crystal  symmetry  system  theory  remark  result
TiSi  Pnma  at stoichiometry  RPBE + transition-state theory with r2SCAN vibrations  the same calculation in r2SCAN missed its lab check on diffusion in compounds; leaves out a mechanism that could be faster; a lower path may exist  log10 of the mass-transport (not tracer) diffusion coefficient of whole formula units in cm²/s at 100 °C along the c axis -70.8; log10 of the mass-transport (not tracer) diffusion coefficient of whole formula units in cm²/s at 300 °C along the c axis -45.6; log10 of the mass-transport (not tracer) diffusion coefficient of whole formula units in cm²/s at 400 °C along the c axis -38.7
AbC AcB-stacked antiparallel heterobilayer of CdI2-type ZnBr2 (top) and HfSe2 (bottom)  -  stacking sequence read from the bottom up, capital letters denote anions, lattice-matched by strain  r2SCAN+rVV10  not checked against measurements  interlayer distance between facing atomic planes 3.223 Å; ΔV (top vacuum − bottom vacuum) 101.9 mV; interlayer breathing mode frequency in the rigid-layer approximation 27.5 1/cm; net number of electrons transferred per unit area from the lower layer to the upper layer -2.40 ×10¹² cm⁻²
InGaZnO4 (amorphous, surface OH: 6.9 nm⁻²)  -  band of the In-O stretch of OH bonded to Al and In (mixed with the bend of OH bonded to Al and In; the lower in wavenumber of 2 such; one mode per cell) at the reacting site before the step O-H* + O-AlMe2* → (O)2AlMe* + CH4 (earlier: AlMe3 monomer binds at O-H and loses Me as CH4), 1.2 nm² supercell  r2SCAN+rVV10  one small patch, and a learned potential made the glass; noisy force constants; less sure, as it couples to atoms that were held  relative weight of the specified vibration in the band 44 %
amorphous In-Ga-Zn-O (In:Ga:Zn = 1:2:1)  -  O atom (bonded to 2 Ga and 1 Zn; 3.50 Å from the defect) at an O vacancy holding one H (charge -1; as H on metal; the missing O was bonded to 1 In, 1 Ga and 1 Zn; nearest metals Zn at 1.7 Å, Ga at 1.9 Å, In at 2.6 Å, Ga at 3.0 Å and Ga at 3.4 Å)  LAK on r2SCAN geometries  such values missed their lab check; a learned potential made the glass; it may ionize in a larger cell; metals trap two of the electrons, and in HSE06 such forms are almost never as stable as charge +1  C_Q(¹⁷O) 4.79 MHz
beta-Si3N4  P63/m  substitutional P impurity at the N site, Wyckoff 6h (N), charge +1, spin-polarized with 1 unpaired electron  PBEsol (partly with r2SCAN force constants) + T-matrix  not checked against measurements; the defect's scattering is probably a little low; a charged defect's resonance can depend on the cell's size; leaves out scattering by the defect's spin or reorientation; this method makes the pure crystal's conductivity far too high; rough, as an atom is too loosely held to be harmonic  lowest resonance frequency of phonon scattering from scattering phase shifts, sharp and broad resonances alike 2.3 THz
H interstitial near where HfO2 meets the (0001) face of GaN  -  5.1 Å into GaN from interface 2, N face (000-1) of GaN against HfO2, bonded to 1 N at charge +1 and to 3 Ga at charge -1  HSE06  one site in one model; shallow levels aren't counted  lowest-energy charge state with the Fermi level at the GaN valence band edge 1 e; charge state with the lowest formation energy for E_F at the CBM of GaN -1 e
hydroxylated monoclinic HfO2(001), with 7.6 bridging OH per nm²  -  reaction O-TaCl4* + H2O → O-TaCl3(OH)* + HCl (co-reactant's ligand exchange; following O-H* + TaCl5 → O-TaCl4* + HCl; the grafted Ta is bonded to two O of the surface), 1.06 nm² surface cell  r2SCAN+rVV10  not checked against measurements  ΔE_ads of the pre-reaction complex (negative when bound) -1.26 eV; final-state energy with the by-product desorbed, referenced to the isolated reactants (best site found) -0.29 eV
amorphous In-Ga oxide (In:Ga = 1:2)  -  H atom (neighbours Ga at 1.54 Å (which has 3 O), Ga at 2.11 Å (5 O); nearest O at 2.37 and 2.42 Å) at an O vacancy with one H 4.3 Å away (charge +1; as H on metal; the missing O was bonded to 1 In and 2 Ga; the metals nearest to the vacant site are Ga at 1.9 Å, In at 2.0 Å, Ga at 2.3 Å, In at 2.9 Å and Ga at 3.5 Å)  LAK on r2SCAN geometries  such values missed their lab check, which had only other elements; a learned potential made the glass  C_Q(²H) 0.090 MHz; quadrupolar asymmetry 0.22
MgZn7Se8  F-43m  P on Zn's site, an ordered alloy, on the 24g site with 4 Se neighbours at a mean 2.46 Å  G0W0@r2SCAN + r2SCAN relaxation energies  a charge may not be stable; the host's gap may be too narrow; not converged with the cell's size; not checked against measurements  (2+/+) level relative to the valence band maximum 0.55 eV
amorphous In-Ga-Zn-O (In:Ga:Zn = 10:1:1)  -  O atom (neighbours In at 2.08 Å (which has 3 O), In at 2.12 Å (5 O), In at 2.26 Å (5 O), In at 2.52 Å (6 O); 2.87 Å from the defect) at an O vacancy (charge 0; the missing O was bonded to 4 In; nearest metals In at 1.4 Å, In at 2.1 Å, In at 2.2 Å, In at 2.5 Å and In at 3.8 Å)  r²SCAN  such values missed their lab check; a learned potential made the glass; it may ionize in a larger cell; the sign means little, as η is near 1  C_Q(¹⁷O) 2.69 MHz; quadrupolar asymmetry 0.96
rutile MgF2  P42/mnm  C on Mg's site  r2SCAN with HSE06 band edges  the host's gap may be too narrow  (2+/+) level relative to the valence band maximum 3.86 eV; (2+/+) level's depth below the conduction band minimum 5.61 eV; (+/0) level relative to the valence band maximum 4.50 eV; (+/0) level's depth below the conduction band minimum 4.96 eV; (0/-) level relative to the valence band maximum 5.83 eV; (0/-) level's depth below the conduction band minimum 3.63 eV
SiH2I2 adsorbed on chlorinated rutile TiO2(110), with 2.6 terminal Cl and 2.6 bridging Cl per nm²  -  coverage 0.87 per nm², intact  r2SCAN+rVV10  -  shortest bond length between an I atom of the adsorbate and an Ti atom of the surface 3.29 Å; largest Δr(I–Si) upon adsorption 0.024 Å; largest Δr(Si–H) upon adsorption 0.012 Å
free-standing fluorite-type CeO2 (Fm-3m) nanosheet with (111) faces and 5 cation layers  -  2 O adsorbed as peroxide per 51 Å² cell on each surface  r2SCAN+rVV10  not checked against measurements; rough  ΔE(S→T) 1.7 eV
polar orthorhombic (Pca21) ZrO2 with Mg on 6.25% of the cation sites and Mo on 6.25% of the cation sites  -  stress-free, one quasi-random Zr28Mg2Mo2O64 cell  r2SCAN+rVV10  not checked against measurements  calculated VBM–CBM gap (counting any defect levels) 2.25 eV
ordered Hf0.5Zr0.5O2  Pc  substitutional La impurity at the Zr site, polar orthorhombic phase, Hf and Zr in alternate (001) planes, charge +1, spin 1, about C1 symmetry, nucleus: Hf with 7 O at 2.02 to 2.27 Å, 8.31 Å from the atom with the most spin  HSE06  a lower, rearranged state exists; the defect's images may have set the spin's place; the isotropic part lacks core polarization  ¹⁷⁷Hf Fermi contact hyperfine interaction 7.89 MHz; axial part (A∥ − A_iso)/2 of the ¹⁷⁷Hf hyperfine tensor 2.50 MHz
monoclinic ZrO2  P21/c  C–Si complex (C_{O}–Si_{Zr}), charge -1, spin 1/2, on the O site with 4 Zr at a mean 2.21 Å, about C1 symmetry, nucleus: C with 1 Si at 1.86 Å and 3 Zr at 2.35 to 2.57 Å, part of the defect and with the most spin  HSE06  this charge is never the stable one  smallest-magnitude principal component of the carbon-13 HFC tensor -10.1 MHz; middle principal component of the carbon-13 HFC tensor (ordered by magnitude) -13.1 MHz; largest-magnitude principal component of the carbon-13 HFC tensor 166 MHz; core-polarization contribution to the ¹³C isotropic hyperfine coupling constant -69.3 MHz
hydrogen interstitial (H_i) in amorphous In-Ge oxide with In:Ge = 5:1  -  155-atom supercell, sample 6  HSE06  a learned potential made the glass; not checked against measurements; the RPA puts such levels lower in energy  depth of the (+1/-1) level below the conduction band edge with each charge state at its most stable site and only the hydride counted at -1 -1.27 eV; trap depth below E_C of the (+1/-1) level, with the energetically preferred site taken for each charge -1.08 eV
amorphous In-Ga-Zn-O (In:Ga:Zn = 3:1:1)  -  O atom (bonded to 3 In; 2.81 Å from the defect) at an O vacancy holding two H (charge 0; as two H on metals; the missing O was bonded to 2 In and 1 Ga; nearest metals In at 1.8 Å, Ga at 2.0 Å, In at 2.9 Å, Zn at 3.1 Å and In at 3.3 Å)  r²SCAN  not checked against measurements; a learned potential made the glass; includes a lasting rearrangement of the glass; with the core hole its sign may differ  O 1s XPS binding energy shift (initial-state approximation) referenced to the mean of all O sites in the defect-free film -0.22 eV; defect-induced initial-state shift in the O 1s binding energy of the same atom -0.04 eV
wurtzite GaN  P63mc  Al–Be complex (Al_{Ga}–Be_{i}), charge +2, atom: Al with 4 N at 1.83 to 1.95 Å and 1 Be at 2.24 Å, part of the defect  PBEsol ΔSCF on r2SCAN geometries  such values missed their lab check, which had only other elements  Al 2p core-level shift with respect to Al_Ga in the 0 charge state 1.12 eV
low-cristobalite SiO2(101) (single-silanol coverage: 4.9 nm⁻²)  -  band of the Si-O stretch of OH bonded to Si (mixed with the bend of OH bonded to Si; motion of the slab's own bonds; the higher in wavenumber of 2 such; 2 modes per cell) at the reacting site after the step O-H* + SiMe3(OMe) → O-SiMe2(OMe)* + CH4, 1.6 nm² supercell  r2SCAN+rVV10  not checked against measurements; the product may have lower forms  IR band intensity per simulation cell (electric field along the surface normal) 24 km/mol
Cu  Fm-3m  ordered alloy with Se on 1 of 16 Cu sites, charge-neutral Cu15Se supercell (Im-3m) under uniaxial tensile stress along [110]  r²SCAN  -  lateral strain in the [001] direction at 8.8% elongation -8.3 %; lateral strain in the [001] direction at 9.4% elongation -9.0 %; lateral strain in the [001] direction at 10% elongation -9.7 %
amorphous-Al2O3/β-Ga2O3(-201) stack  -  Al atom (bonded to 4 O at 1.80 to 1.88 Å; 1.9 Å from the defect's centre; 4.1 Å into the amorphous Al2O3 from the interface) at an O vacancy (charge +1; spin moment 1 μB; 4.4 Å into the amorphous Al2O3 from the interface) in a stack  HSE06 ΔSCF  atoms' shifts narrowly missed their lab check; one small model of the interface; the glass has partly ordered; the mean of any spin-split line; the frozen core made Al's shifts 12% off in test molecules  Al 2p chemical shift from the average binding energy in the bulk-like region of the amorphous Al2O3 in the absence of the defect 0.04 eV
C on O's site with added H near the interface of amorphous Al2O3 on amorphous InGaZnO4  -  1.2 Å into the amorphous InGaZnO4 from interface 1  HSE06  one site in one model; the passivant doesn't stay bonded at the defect  net spin moment of the cell at charge +1 0.00 μ_B
rhombohedral YOF  R-3m  Cr on Y's site  HSE06  less sure for a partly filled d or f shell; the carriers may be the host's own; a charge may not be stable; the host's gap may be too narrow; this method missed its lab check  (3+/2+) level relative to the valence band maximum 0.62 eV; (3+/2+) level's depth below the conduction band minimum 6.02 eV; (-/2-) level relative to the valence band maximum 6.00 eV; (-/2-) level's depth below the conduction band minimum 0.64 eV